{"compound": "Co segregant at the Ta-terminated Rh(111)/WC-type TaN(0001) coincidence interface", "system": "one solute per 1.00 nm² of interface, lattice-matched at 16:13 surface cells with a 13.9° twist, mismatch strain of 1.5% and 1.5% taken up by TaN", "method": "r2SCAN", "remark": "this method missed its lab check; an idealized interface, with no sites tried inside the TaN; the host has moments that may be an artifact; the conductor would break within itself first", "change in ideal work of separation per segregant atom, Rice-Wang thermodynamic model, segregant on the Rh fracture surface (negative if embrittling) [eV]": -0.21, "solute-induced change in work of separation, with the solute on the Rh side after fracture [J/m2]": -0.03}
{"compound": "Rh-site Mo at the [1-10] symmetric tilt Σ3 (112) grain boundary in CsCl-type RhAl", "system": "one impurity atom per 0.87 nm²", "method": "r2SCAN", "remark": "not checked against measurements", "change in Griffith work of interfacial separation per solute atom (Rice-Wang, negative if embrittling), solute at the energetically preferred site on either fracture surface [eV]": 0.77, "solute-induced change in work of separation, with the solute at its most stable site on either fracture surface [J/m2]": 0.14, "free-surface segregation energy ΔE_seg^FS in RhAl, relative to the solute on a substitutional bulk site, for the most stable site on either fracture surface (negative = segregation favored) [eV]": 0.52}
{"compound": "F at the Σ7 (321)[-111] symmetric tilt grain boundary in fcc Ir", "system": "one solute atom per 0.83 nm²", "method": "RPBE", "remark": "only its sign in r2SCAN was checked against measurements", "change in Griffith work of interfacial separation per solute atom (Rice-Wang, negative if embrittling), solute at the energetically preferred site on either fracture surface [eV]": -3.31}
{"compound": "B on an interstitial site at the (131) twin boundary in C54-structured TiSi2", "system": "area per solute 0.73 nm², axis convention a < b < c", "method": "RPBE", "remark": "not checked against measurements", "ΔW_sep per solute atom (Rice-Wang), as-cleaved solute site, negative for embrittlement [eV]": 0.53}